DFT results

formula  symmetry  theory  Ta-5d N(EF) per eV per Ta atom  Ge-4s N(EF) per eV per Ge atom  Ge-4p N(EF) per eV per Ge atom
tetragonal tantalum digermanide (TaGe2)  I4/mmm  r²SCAN  0.48  0.018  0.11